Relaxed structures from a DFT study of an ordered monolayer of the thiol C18H38S (R-SH → RS* + ½ H2, R = octadecyl) on bare Re(0001)

They can include metastable forms, forms that only their symmetry keeps from distorting, and reference structures, such as a clean host or a free molecule. Many lattices were held, and may come from another functional. Learned potentials proposed many of the starting structures, and made any amorphous part.

A slab (18 C, 37 H, 12 Re and 1 S atoms), relaxed in rev-vdW-DF2 with the first 6 atoms held:
68
Lattice="0 4.7658 0 -4.1273 -2.3829 0 0 0 48" pbc="T T F"
Re -1.376 -0.794 1
Re -2.752 1.589 1
Re 0 1.589 1
Re -2.752 -1.589 3.226
Re -1.376 0.794 3.226
Re 0 3.177 3.226
Re -2.762 1.592 5.51
Re -0.008 1.584 5.514
Re -1.376 -0.787 5.581
Re -2.785 3.156 7.628
Re -4.117 0.768 7.685
Re -1.392 0.817 7.688
S -1.278 -0.727 9.53
H -3.566 2.527 10.816
C -0.336 4.343 11.115
H -3.45 0.066 11.157
H -0.987 0.216 11.734
C -4.126 0.653 11.806
H -0.921 2.434 11.918
H -2.569 1.477 13.073
C -3.495 0.88 13.183
H -2.484 -1.028 13.323
H -0.048 3.878 13.802
C -3.175 -0.412 13.929
H -4.101 -1.011 14.031
H -1.651 0.439 15.207
C -2.572 -0.168 15.311
H -1.55 2.7 15.485
H -3.269 0.45 15.909
C -2.246 3.321 16.08
H -3.168 2.717 16.191
H -0.725 4.192 17.348
C -1.643 3.583 17.46
H -0.614 1.69 17.642
H -2.341 -0.563 18.054
C -1.31 2.312 18.237
H -2.229 1.705 18.354
H -3.916 0.816 19.492
C -0.702 2.585 19.611
H -3.782 -1.681 19.807
H -1.401 3.204 20.205
C -0.355 1.323 20.398
H -1.268 0.709 20.524
H -2.964 -0.149 21.639
C -3.875 -0.765 21.768
H -2.82 2.125 21.998
H -0.449 2.243 22.352
C -3.524 -2.012 22.576
H -0.307 4.522 22.712
H -2.008 -1.078 23.804
C -2.92 3.076 23.942
H -1.867 1.205 24.225
H -3.624 -1.051 24.509
C -2.577 1.847 24.781
H -3.489 1.235 24.921
H -1.069 2.801 26.004
C -1.988 2.199 26.146
H -0.944 0.333 26.497
H -2.694 2.858 26.687
C -1.665 0.99 27.021
H -2.581 0.383 27.156
H -0.174 1.956 28.247
C -1.104 1.375 28.39
H -0.111 4.248 28.823
H -1.811 2.06 28.89
C -0.825 0.178 29.294
H -1.749 -0.387 29.499
H -0.402 0.49 30.261

A slab (18 C, 37 H, 12 Re and 1 S atoms), relaxed in rev-vdW-DF2 with the first 6 atoms held:
68
Lattice="0 4.7658 0 -4.1273 -2.3829 0 0 0 48" pbc="T T F"
Re -1.376 -0.794 1
Re -2.752 1.589 1
Re 0 1.589 1
Re -2.752 -1.589 3.226
Re -1.376 0.794 3.226
Re 0 3.177 3.226
Re -1.386 -0.795 5.527
Re -2.763 1.589 5.525
Re -4.125 -0.788 5.569
Re -1.388 0.795 7.604
Re -2.742 3.142 7.697
Re -0.032 3.209 7.695
S -3.688 -0.534 9.624
H -1.622 0.61 10.347
C -0.789 1.137 10.84
H -3.872 1.685 11.247
H -1.198 2.028 11.348
C -0.022 0.226 11.787
H -3.194 -1.666 12.057
H -1.741 -0.589 12.84
C -0.774 -0.108 13.076
H -3.878 0.412 13.48
H -1.025 0.83 13.61
C -4.084 1.371 13.996
H -3.092 1.835 14.165
H -1.606 3.011 15.189
C -0.614 3.476 15.346
H -3.692 -0.758 15.724
H -0.812 -0.33 15.863
C -3.894 0.197 16.246
H -2.904 0.668 16.397
H -1.39 1.819 17.458
C -0.399 2.289 17.606
H -3.463 -1.942 17.961
H -0.596 3.243 18.132
C -3.667 -0.993 18.492
H -2.68 -0.516 18.643
H -1.156 0.61 19.701
C -0.169 1.089 19.851
H -3.232 1.626 20.221
H -0.377 2.04 20.378
C -3.438 2.58 20.744
H -2.451 3.057 20.894
H -0.932 4.196 21.953
C -4.071 2.29 22.103
H -3.014 0.442 22.494
H -0.151 0.863 22.622
C -3.217 1.403 23.006
H -2.228 1.878 23.154
H -0.716 3.033 24.218
C -3.858 1.132 24.366
H -2.797 -0.707 24.797
H -4.071 2.096 24.868
C -3.008 0.263 25.29
H -2.021 0.744 25.439
H -0.518 1.912 26.499
C -3.662 0.016 26.649
H -3.882 0.99 27.129
H -2.601 2.955 27.132
C -2.821 -0.832 27.602
H -1.837 -0.345 27.751
H -0.33 0.816 28.805
C -3.491 -1.052 28.959
H -3.742 -0.071 29.402
H -2.375 1.925 29.524
C -2.634 2.913 29.939
H -1.689 3.438 30.158
H -3.154 2.75 30.896

A slab (18 C, 37 H, 12 Re and 1 S atoms), relaxed in rev-vdW-DF2 with the first 6 atoms held:
68
Lattice="0 4.7658 0 -4.1273 -2.3829 0 0 0 48" pbc="T T F"
Re -1.376 -0.794 1
Re -2.752 1.589 1
Re 0 1.589 1
Re -2.752 -1.589 3.226
Re -1.376 0.794 3.226
Re 0 3.177 3.226
Re -2.761 1.588 5.524
Re -0.01 1.588 5.523
Re -1.374 -0.789 5.568
Re -2.763 -1.59 7.607
Re -4.117 0.756 7.693
Re -1.409 0.827 7.69
S -0.962 -0.549 9.612
H -3.016 2.946 10.286
C -2.203 3.485 10.798
H -1.147 1.659 11.203
H -2.639 -0.4 11.302
C -1.445 2.573 11.749
H -0.501 3.066 12.049
H -3.19 1.745 12.741
C -2.224 2.208 13.012
H -1.214 0.328 13.342
H -2.477 3.127 13.573
C -1.424 1.259 13.903
H -0.433 1.712 14.103
H -3.072 0.442 15.05
C -2.087 0.912 15.234
H -1.024 3.818 15.518
H -2.297 1.841 15.798
C -1.229 -0.02 16.086
H -0.24 0.452 16.249
H -2.829 -0.854 17.286
C -1.841 -0.379 17.439
H -0.753 2.535 17.691
H -2.038 0.547 18.012
C -0.957 3.458 18.268
H -4.099 1.556 18.42
H -2.536 2.605 19.48
C -1.549 3.084 19.626
H -0.454 1.234 19.856
H -1.746 -0.761 20.208
C -0.653 2.154 20.439
H -3.793 0.253 20.581
H -2.218 1.297 21.663
C -1.229 1.777 21.801
H -0.135 -0.075 22.026
H -1.422 2.696 22.386
C -0.328 0.846 22.607
H -3.467 -1.056 22.744
H -1.894 0 23.836
C -0.905 0.481 23.972
H -3.941 1.012 24.236
H -1.101 1.407 24.546
C -0.011 4.328 24.799
H -3.151 2.427 24.937
H -1.59 3.504 26.025
C -0.605 3.991 26.163
H -3.642 -0.235 26.502
H -0.814 0.166 26.709
C -3.848 0.717 27.03
H -2.862 1.204 27.165
H -1.303 2.293 28.257
C -0.334 2.808 28.398
H -3.322 -1.381 28.851
H -0.574 3.766 28.895
C -3.565 -0.409 29.31
H -2.612 0.109 29.508
H -4.047 -0.606 30.28

A slab (36 C, 74 H, 28 Re and 2 S atoms), relaxed in rev-vdW-DF2 with the first 14 atoms held:
140
Lattice="-6.8788 -7.1486 0 4.1273 -2.3829 0 0 0 48" pbc="T T F"
Re -2.752 -7.943 1
Re -4.127 -5.56 1
Re -1.376 -5.56 1
Re -2.752 -3.177 1
Re 0 -3.177 1
Re 2.751 -3.177 1
Re 1.376 -0.794 1
Re -5.503 -6.354 3.226
Re -2.751 -6.354 3.226
Re 0 -6.354 3.226
Re -1.376 -3.971 3.226
Re 1.376 -3.971 3.226
Re 0 -1.589 3.226
Re 2.752 -1.589 3.226
Re -5.513 -7.933 5.501
Re -2.769 -7.931 5.504
Re -1.389 -5.546 5.508
Re -2.777 -3.156 5.536
Re -0.009 -3.156 5.544
Re -4.147 -5.555 5.588
Re 2.737 -3.187 5.576
Re -4.153 -8.709 7.59
Re -1.362 -3.959 7.586
Re -5.594 -6.383 7.695
Re -2.755 -6.351 7.662
Re -0.039 -6.306 7.662
Re 1.384 -3.979 7.731
Re 0.014 -1.581 7.744
S -4.166 -5.604 9.426
S -1.365 -1.737 9.741
H -1.303 -4.242 9.881
C -1.459 -3.39 10.591
H -3.257 -7.976 10.787
H -2.501 -3.464 10.949
H -4.989 -8.124 11.126
C -4.232 -6.095 11.214
H 0.572 -3.473 11.312
C -4.07 -7.59 11.435
H -5.191 -5.708 11.597
H -3.405 -5.533 11.679
C -0.453 -3.515 11.727
H -0.602 -5.671 11.784
H -0.556 -2.652 12.412
C -0.668 -4.824 12.496
H -0.01 -0.22 12.619
C -3.74 -7.84 12.91
H -1.702 -4.843 12.894
H 2.427 -2.73 13.116
H -2.825 -7.269 13.168
H 1.342 -5.061 13.276
C 3.357 -2.154 13.288
H -4.543 -7.418 13.546
C 0.302 -5.046 13.658
H -4.057 -4.816 13.737
C 0.019 -6.337 14.429
H 0.246 -4.186 14.352
H 0.679 -1.808 14.549
C 3.798 -2.287 14.747
H -1.024 -6.317 14.803
H -2.157 -8.841 14.899
H -1.006 -1.935 15.075
H -2.113 -4.189 15.235
C -0.081 -1.339 15.205
H 3.034 -1.823 15.402
H -3.335 -6.357 15.612
C -3.159 -4.199 15.601
H 0.892 -5.743 16.319
C -3.427 -5.517 16.328
H 1.384 -3.334 16.491
H -4.477 -5.534 16.681
C 0.381 -1.424 16.66
H 1.308 -0.83 16.785
H -0.302 -3.447 17.014
C 0.626 -2.854 17.14
H -1.441 -5.728 17.162
H -0.375 -0.943 17.312
H -2.645 -7.917 17.519
C -2.491 -5.756 17.513
C -2.747 -7.078 18.236
H -2.59 -4.92 18.233
H -2.048 -2.468 18.431
H -3.797 -7.107 18.588
C 1.084 -2.936 18.596
H 2.014 -2.348 18.724
H 0.389 -4.957 18.94
H -0.759 -7.283 19.069
C 1.318 -4.368 19.076
H 0.328 -2.452 19.245
C -1.809 -7.306 19.422
H -6.09 -7.083 19.455
H -1.907 -6.462 20.133
C -2.064 -8.619 20.162
H -1.377 -3.994 20.373
H -3.114 -8.643 20.515
C 1.764 -4.457 20.535
H -1.432 -1.489 20.671
H -3.069 -4.091 20.881
H -4.204 -6.427 20.998
C -2.137 -3.507 21.016
H 1.005 -3.971 21.18
C -5.254 -6.451 21.35
H 1.475 -1.462 21.394
C -5.507 -7.76 22.097
H -5.355 -5.602 22.055
H -0.714 -5.514 22.327
H 0.322 -0.635 22.449
C -1.693 -3.589 22.476
H -0.76 -3.005 22.608
H -2.403 -5.6 22.846
H -3.52 -7.948 22.938
C -1.468 -5.018 22.97
H -2.451 -3.097 23.117
C -4.572 -7.97 23.288
H 2.159 -2.98 23.335
H -4.675 -7.12 23.989
C 2.049 -2.129 24.036
H -4.186 -4.642 24.301
C -1.015 -5.086 24.428
H 0.995 -2.153 24.376
H -0.075 -4.513 24.546
H -1.748 -7.084 24.819
H -2.853 -9.462 24.901
C -0.807 -6.512 24.937
H -1.763 -4.578 25.067
C 2.97 -2.341 25.237
H -1.284 -2.115 25.273
H -4.023 -8.644 25.942
C 2.709 -3.654 25.976
H -3.584 -6.178 26.295
H 1.65 -3.687 26.292
C -0.356 -6.577 26.398
H 0.598 -6.03 26.509
H -5.276 -6.176 26.841
C -4.322 -5.627 26.903
H 0.55 -1.446 26.904
H -1.089 -6.041 27.028
C -0.514 -1.465 27.193
H -0.707 -2.426 27.696
H 3.457 -3.046 27.933
H -3.985 -5.658 27.95

A slab (36 C, 74 H, 28 Re and 2 S atoms), relaxed in rev-vdW-DF2 with the first 14 atoms held:
140
Lattice="-6.8788 -7.1486 0 4.1273 -2.3829 0 0 0 48" pbc="T T F"
Re -2.752 -7.943 1
Re -4.127 -5.56 1
Re -1.376 -5.56 1
Re -2.752 -3.177 1
Re 0 -3.177 1
Re 2.751 -3.177 1
Re 1.376 -0.794 1
Re -5.503 -6.354 3.226
Re -2.751 -6.354 3.226
Re 0 -6.354 3.226
Re -1.376 -3.971 3.226
Re 1.376 -3.971 3.226
Re 0 -1.589 3.226
Re 2.752 -1.589 3.226
Re -2.776 -7.944 5.546
Re -4.145 -5.558 5.545
Re -1.396 -5.551 5.516
Re -0.022 -3.183 5.528
Re 2.726 -3.183 5.504
Re -5.512 -7.935 5.55
Re -2.748 -3.161 5.569
Re -0.045 -6.325 7.585
Re -0.019 -1.577 7.583
Re -5.49 -6.362 7.676
Re -2.744 -6.364 7.662
Re -1.394 -3.974 7.716
Re 1.346 -3.905 7.717
Re 2.734 -1.621 7.71
S -4.142 -7.183 9.488
S -2.248 -2.829 9.691
H -0.334 -6.381 9.853
C 0.496 -6.109 10.556
H 0.202 -0.386 10.817
H -3.182 -4.674 10.899
H 0.916 -1.971 11.157
C -4.563 -7.467 11.266
H -0.563 -4.38 11.291
C 0.93 -0.909 11.469
H -3.765 -8.109 11.675
H -4.489 -6.468 11.728
C -0.092 -5.294 11.701
H -1.891 -6.492 11.777
H 0.718 -4.961 12.376
C -1.119 -6.124 12.482
H 2.521 -3.231 12.651
H -0.619 -7.028 12.883
C 0.54 -0.749 12.942
H -0.877 -2.379 13.147
H -6.298 -6.82 13.201
H -2.329 -4.5 13.259
C -0.839 -1.286 13.319
C -1.786 -5.385 13.644
H 1.302 -1.237 13.58
H -3.524 -6.675 13.761
H -1.006 -4.991 14.324
C -2.748 -6.273 14.439
H 0.806 -3.439 14.598
H -2.197 -7.156 14.819
C 2.96 -3.351 14.778
H 3.011 -2.253 14.926
H 1.549 -4.955 15.129
H -3.947 -4.657 15.24
C 1.6 -3.855 15.25
H -0.377 -1.392 15.428
H -5.209 -6.796 15.647
C -3.428 -5.563 15.611
H -2.659 -5.202 16.32
C -4.429 -6.45 16.354
H -0.847 -3.578 16.555
H -3.916 -7.365 16.709
C 1.309 -3.487 16.705
H 1.36 -2.386 16.821
H -0.096 -5.088 17.086
H -1.468 -7.21 17.188
C -0.046 -3.987 17.202
H 2.11 -3.896 17.352
C -5.094 -5.75 17.541
H -2.766 -9.34 17.569
C -6.11 -6.623 18.279
H -4.314 -5.415 18.253
H -2.489 -3.715 18.509
H -5.61 -7.546 18.634
C -0.333 -3.618 18.657
H -0.287 -2.517 18.772
H -1.732 -5.225 19.032
H -3.138 -7.374 19.107
C -1.686 -4.124 19.153
H 0.47 -4.023 19.303
C -2.638 -8.296 19.464
H 2.44 -2.349 19.515
H -1.852 -7.958 20.168
C 3.23 -2.013 20.215
H -0.002 -6.253 20.459
C -1.973 -3.763 20.61
H -0.397 -0.552 20.572
H -1.93 -2.663 20.731
H -4.799 -7.526 21.047
H -3.366 -5.376 20.986
C -3.325 -4.275 21.105
H -1.169 -4.171 21.254
C -4.294 -8.445 21.403
H 0.79 -2.503 21.468
H -3.502 -8.104 22.098
C 1.582 -2.164 22.164
H -1.642 -6.41 22.415
H 2.089 -3.083 22.517
C -3.613 -3.911 22.561
H 0.554 -5.193 22.678
H -4.999 -5.527 22.95
H 0.436 -0.53 23.005
C -0.835 -6.808 23.062
H -2.807 -4.313 23.205
H -0.858 -2.656 23.404
C 0.939 -1.453 23.355
C -0.066 -2.326 24.105
H 1.731 -1.119 24.054
H -3.278 -6.574 24.379
H 0.439 -3.251 24.447
C -1.123 -6.434 24.516
H -1.093 -5.332 24.623
H -2.491 -8.06 24.925
C -2.464 -6.956 25.027
H 2.916 -3.086 24.968
H -0.311 -6.823 25.161
H -2.513 -2.823 25.327
C -0.711 -1.632 25.305
C -1.723 -2.515 26.037
H 0.077 -1.311 26.013
H -4.924 -6.779 26.369
H -1.222 -3.448 26.358
C -2.754 -6.575 26.479
H -2.753 -5.472 26.572
H -4.085 -8.239 26.943
C -4.082 -7.136 26.986
H 1.264 -3.28 26.955
H -1.928 -6.934 27.121
C 1.772 -4.214 27.248
H 1.027 -4.861 27.738
H -4.281 -6.841 28.028
H 2.536 -3.953 27.999

A slab (36 C, 74 H, 28 Re and 2 S atoms), relaxed in rev-vdW-DF2 with the first 14 atoms held:
140
Lattice="-6.8788 -7.1486 0 4.1273 -2.3829 0 0 0 48" pbc="T T F"
Re -2.752 -7.943 1
Re -4.127 -5.56 1
Re -1.376 -5.56 1
Re -2.752 -3.177 1
Re 0 -3.177 1
Re 2.751 -3.177 1
Re 1.376 -0.794 1
Re -5.503 -6.354 3.226
Re -2.751 -6.354 3.226
Re 0 -6.354 3.226
Re -1.376 -3.971 3.226
Re 1.376 -3.971 3.226
Re 0 -1.589 3.226
Re 2.752 -1.589 3.226
Re -2.771 -7.938 5.505
Re -1.391 -5.557 5.519
Re -2.767 -3.175 5.524
Re -0.009 -3.176 5.531
Re 1.362 -0.788 5.522
Re -4.14 -5.55 5.587
Re 2.728 -3.17 5.577
Re -1.373 -3.974 7.607
Re -0.018 -1.583 7.61
Re -4.136 -8.702 7.677
Re -5.553 -6.369 7.655
Re -2.748 -6.367 7.667
Re -0.012 -6.29 7.722
Re 1.315 -4.022 7.714
S -4.128 -5.582 9.45
S 2.242 -2.892 9.606
H 0.427 -1.252 10.101
H -0.793 -3.357 10.509
C -0.531 -1.218 10.655
H -2.767 -7.518 11.164
C -3.716 -5.594 11.278
C -0.887 -2.56 11.275
H -2.792 -4.999 11.359
H -0.407 -0.443 11.432
H -4.477 -7.588 11.605
H -1.944 -2.557 11.603
C -3.543 -7.02 11.779
H -4.541 -5.061 11.782
H 1.081 -2.803 12.129
H -0.097 -5.013 12.38
C 0.027 -2.853 12.465
C -0.227 -4.203 13.127
H -6.302 -6.615 13.168
H -0.092 -2.053 13.221
C -3.165 -7.077 13.267
H -2.241 -6.493 13.436
H -1.282 -4.258 13.461
H 2.992 -1.944 13.608
C -2.96 -8.507 13.776
H -3.953 -6.584 13.868
H 1.752 -4.405 13.974
C 0.699 -4.439 14.319
H -3.578 -4.216 14.342
H 0.59 -3.599 15.033
C 0.449 -5.753 15.052
H 1.17 -0.982 15.099
C -2.569 -8.594 15.253
H -1.645 -8.007 15.423
H -0.598 -5.779 15.412
H -0.528 -1.082 15.581
C 0.402 -0.499 15.735
H -3.352 -8.114 15.872
H -1.685 -3.562 15.87
C -2.732 -3.581 16.232
H -2.896 -5.737 16.289
H 1.303 -5.109 16.931
C -2.984 -4.883 16.989
H 1.813 -2.519 17.027
C 0.826 -0.599 17.201
H -5.124 -7.163 17.354
H -4.03 -4.897 17.354
H 0.121 -2.621 17.534
C 1.053 -2.037 17.674
H -0.989 -5.074 17.803
H 0.058 -0.121 17.84
H -2.196 -7.249 18.223
C -2.035 -5.091 18.167
C -2.288 -6.395 18.923
H -2.125 -4.237 18.867
H 2.484 -4.052 18.965
C 1.497 -2.132 19.135
H -3.335 -6.41 19.284
H 2.428 -1.547 19.273
H 0.796 -4.152 19.483
C 1.728 -3.566 19.613
H -0.295 -6.586 19.746
H 0.738 -1.65 19.781
C -1.343 -6.603 20.106
H -5.631 -6.379 20.165
H -1.436 -5.749 20.804
C -1.598 -7.906 20.862
H -0.959 -3.191 20.908
C 2.181 -3.653 21.072
H -2.647 -7.921 21.22
H 3.113 -3.067 21.201
H -2.646 -3.287 21.432
C -1.713 -2.701 21.556
H -3.735 -5.716 21.691
H 1.426 -3.166 21.719
C -4.784 -5.728 22.049
H -4.948 -7.886 22.122
H -0.749 -7.252 22.742
C -5.043 -7.026 22.814
H -0.276 -4.705 22.865
C -1.256 -2.779 23.013
H -0.322 -2.196 23.136
H -6.093 -7.037 23.169
H -1.964 -4.79 23.387
C -1.029 -4.208 23.508
H -3.055 -7.219 23.646
H -2.008 -2.285 23.659
C -4.104 -7.222 24.004
H 2.596 -2.229 24.105
H -4.193 -6.354 24.685
C -4.369 -8.508 24.786
H 0.388 -6.212 24.84
C -0.574 -4.276 24.967
H 0.364 -3.7 25.085
H 1.463 -1.36 25.148
H -1.302 -6.276 25.356
C -0.363 -5.701 25.477
H -2.381 -8.703 25.609
H -1.323 -3.769 25.606
C -3.425 -8.7 25.975
H -0.869 -1.339 26.104
H -3.509 -7.829 26.65
H -3.112 -5.353 26.839
C 3.176 -2.835 26.756
C 0.087 -5.764 26.937
H 1.034 -5.206 27.05
H 2.157 -2.827 27.179
H -4.808 -5.376 27.38
C -3.861 -4.813 27.443
H -0.653 -5.237 27.568
H -0.244 -0.584 27.591
H -3.526 -4.836 28.492

A slab (18 C, 37 H, 16 Re and 1 S atoms), relaxed in rev-vdW-DF2 with the first 8 atoms held:
72
Lattice="-2.7515 -4.7658 0 4.1273 -2.3829 0 0 0 48" pbc="T T F"
Re 1.376 -5.56 1
Re 0 -3.177 1
Re 2.751 -3.177 1
Re 1.376 -0.794 1
Re -1.376 -3.971 3.226
Re 1.376 -3.971 3.226
Re 0 -1.589 3.226
Re 2.752 -1.589 3.226
Re -1.389 -5.55 5.518
Re 1.355 -5.548 5.519
Re -0.015 -3.172 5.518
Re 2.739 -3.169 5.586
Re -1.378 -3.973 7.597
Re -0.014 -6.296 7.7
Re 1.317 -3.987 7.694
Re 0.003 -1.591 7.67
S 2.77 -3.178 9.458
H -1.519 -5.04 10.641
C 3.43 -3.442 11.185
H -0.439 -2.131 11.213
H 1.56 -6.259 11.48
C -2.25 -4.937 11.469
H 2.589 -3.249 11.872
H 0.301 -4.351 12.345
H 1.531 -1.594 12.73
C -1.583 -5.316 12.795
C -0.422 -4.401 13.184
H -0.799 -3.369 13.327
H 0.417 -0.547 13.609
H 2.136 -3.781 14.098
H 0.715 -5.872 14.292
C 0.293 -4.861 14.455
C 1.402 -3.915 14.918
H 0.975 -2.911 15.108
H -0.449 -4.975 15.27
H -0.184 -0.877 15.837
H -1.539 -3.01 15.966
C 2.135 -4.402 16.168
C 3.215 -3.436 16.654
H 2.758 -2.45 16.866
H 1.4 -4.57 16.981
H -1.121 -5.145 17.567
H 0.301 -2.526 17.677
C -0.166 -1.545 17.893
C 0.905 -0.569 18.384
H -2.315 -4.355 18.602
H -0.892 -1.733 18.709
H 0.698 -4.657 19.298
H 2.124 -2.041 19.402
C 1.655 -1.062 19.621
C -0.028 -4.851 20.114
H -0.497 -3.872 20.335
H 0.929 -1.253 20.436
H 2.524 -4.187 21.032
H 1.187 -6.328 21.13
C 0.723 -5.347 21.35
C 1.795 -4.376 21.846
H 1.331 -3.394 22.064
H -0.004 -5.538 22.165
H 0.232 -1.362 22.775
H -1.133 -3.477 22.87
C 2.538 -4.874 23.086
C -0.511 -1.528 23.582
H 3.163 -2.92 23.78
H 1.808 -5.055 23.9
H -0.703 -5.637 24.548
H 0.663 -3.003 24.641
C 0.21 -2.014 24.84
C 1.284 -1.041 25.326
H -1.904 -4.825 25.574
H -0.534 -2.177 25.642
H 1.799 -1.418 26.224

A slab (18 C, 37 H, 16 Re and 1 S atoms), relaxed in rev-vdW-DF2 with the first 8 atoms held:
72
Lattice="2.7515 4.7658 0 -5.503 0 0 0 0 48" pbc="T T F"
Re -2.751 1.589 1
Re 0 1.589 1
Re -1.376 3.971 1
Re 1.376 3.971 1
Re -4.127 0.794 3.226
Re -1.376 0.794 3.226
Re -2.751 3.177 3.226
Re 0 3.177 3.226
Re -2.759 1.585 5.532
Re -0.002 1.587 5.519
Re 1.369 3.967 5.531
Re -1.366 3.976 5.566
Re -1.386 0.79 7.604
Re -2.778 3.163 7.625
Re -4.139 0.835 7.707
Re 0.027 3.144 7.709
S -1.2 4.079 9.569
H 0.883 4.755 10.58
H -3.389 2.009 10.669
C -0.143 4.707 10.988
C -3.369 1.286 11.507
H -0.185 3.916 11.756
H -4.409 1.203 11.876
H -1.414 1.854 12.23
H -2.837 3.91 12.337
C -2.45 1.8 12.62
C -2.86 3.17 13.161
H -2.425 1.07 13.453
H 1.589 3.13 13.503
H -0.92 3.678 13.98
H 0.418 1.001 14.064
C -1.976 3.644 14.315
C -5.124 0.245 14.873
H -2.006 2.894 15.129
H -0.678 0.213 15.204
H -3.185 0.719 15.711
H 0.931 2.825 15.772
C -4.244 0.701 16.037
C 0.876 2.075 16.585
H -0.185 2.059 16.907
H -1.543 4.718 16.851
H -2.69 2.543 17.431
H 1.425 4.653 17.484
C -3.752 2.529 17.752
C 1.37 3.904 18.298
H -3.807 1.781 18.567
H 0.31 3.89 18.621
H -2.196 4.372 19.144
H -0.833 1.717 19.202
C 2.246 4.358 19.465
C -0.886 0.967 20.015
H -1.945 0.951 20.34
H -3.312 3.609 20.279
H -4.449 1.433 20.855
H -0.335 3.542 20.934
C -0.006 1.415 21.181
C -0.384 2.786 21.742
H -0.056 0.661 21.99
H -1.442 2.767 22.071
H 1.558 3.248 22.576
H -2.58 0.59 22.681
C 0.501 3.226 22.908
C 0.123 4.592 23.482
H 0.454 2.466 23.712
H -0.934 4.571 23.814
H -0.688 0.284 24.318
H -2.083 2.407 24.449
C -1.744 0.26 24.651
C -2.135 1.623 25.222
H 0.959 4.259 25.447
H -3.168 1.608 25.606
H -1.474 1.923 26.05

A slab (18 C, 37 H, 16 Re and 1 S atoms), relaxed in rev-vdW-DF2 with the first 8 atoms held:
72
Lattice="-2.7515 -4.7658 0 4.1273 -2.3829 0 0 0 48" pbc="T T F"
Re 1.376 -5.56 1
Re 0 -3.177 1
Re 2.751 -3.177 1
Re 1.376 -0.794 1
Re -1.376 -3.971 3.226
Re 1.376 -3.971 3.226
Re 0 -1.589 3.226
Re 2.752 -1.589 3.226
Re 1.367 -5.552 5.53
Re 2.74 -3.175 5.529
Re 1.358 -0.784 5.514
Re -0.015 -3.169 5.582
Re 1.376 -3.973 7.639
Re 2.748 -1.588 7.599
Re -1.434 -4.008 7.71
Re 0 -1.519 7.708
S -0.132 -3.095 9.528
H 3.196 -2.831 10.631
H 1.984 -5.025 10.774
C -1.082 -2.547 11.056
C 3.397 -3.515 11.479
H 0.354 -1.056 11.689
H -0.839 -3.296 11.829
H -0.076 -5.721 12.32
H 1.507 -3.181 12.477
C 2.586 -3.085 12.705
C 0.133 -6.419 13.156
H 1.215 -6.318 13.372
H 2.781 -3.78 13.546
H -0.551 -3.866 14.084
H 0.997 -1.324 14.167
C 2.079 -1.243 14.39
C -0.361 -4.599 14.894
H 0.72 -4.519 15.121
H 2.27 -1.969 15.205
H -1.051 -2.065 15.832
H -2.253 -4.287 15.902
C -1.171 -4.206 16.129
C -0.863 -2.799 16.641
H -0.982 -4.94 16.938
H 0.218 -2.719 16.871
H 1.371 -4.876 17.648
H 2.564 -2.65 17.569
C 2.452 -4.791 17.876
C 2.757 -3.38 18.381
H -0.289 -0.913 18.607
H -1.482 -3.138 18.687
H -0.693 -5.612 19.306
H 0.866 -3.072 19.393
C 1.948 -2.986 19.617
C 2.254 -1.575 20.119
H 0.584 -6.256 20.342
H 2.142 -3.715 20.429
H -1.194 -3.804 21.054
H 0.366 -1.263 21.133
C 1.448 -1.18 21.356
C -0.994 -4.536 21.862
H 0.089 -4.453 22.08
H 1.642 -1.911 22.167
H 2.432 -4.388 22.813
H 1.251 -6.616 22.889
C -1.794 -4.149 23.107
C -1.486 -2.74 23.616
H -0.402 -2.654 23.826
H -1.593 -4.881 23.913
H 1.971 -2.578 24.592
H 0.77 -4.822 24.657
C 1.852 -4.74 24.87
C 2.176 -3.333 25.371
H 3.242 -3.243 25.64
H 2.061 -5.476 25.669
H 1.581 -3.068 26.259
